Calculated properties

r2SCAN+rVV10 predicts that a 3-layer stack of BN in Ab Ba Ab stacking (sites lettered from the bottom, anions in capitals) has a lattice constant set equal to that of the freestanding monolayer of 2.498 Å.
B2GP-PLYP-D3(BJ)//ωB97X-D3(BJ) predicts that the gas-phase dissociative ionization e⁻ + SiCl3(OiPr) → SiCl2(OiPr)⁺ + Cl + 2 e⁻ (remark: not checked against measurements) has a thermodynamic threshold energy at 0 K of 11.75 eV.
harmonic transition-state theory on r2SCAN+rVV10//rev-vdW-DF2 predicts that the reaction Si3H8* + Cl* → SiH3SiH2SiH2* + HCl* on Si-terminated ZrSi2(021) (axes c < a < b) (remark: the same calculation in rev-vdW-DF2 missed its lab check on barriers; probably too high; only an estimate, as no saddle converged; further bonds break past the saddle) has a log10 of the site-normalized backward rate constant in s⁻¹ at unit coverages, 300 °C of 12.4.
ωB97M-V//ωB97X-D3(BJ) predicts that gaseous HfF4(NH3) (name: amminetetrafluorohafnium) (remark: not checked against measurements) has a vertical ionisation energy (VIE) of 12.99 eV and an adiabatic IP (cation fragments into a weakly bound complex) of 10.54 eV.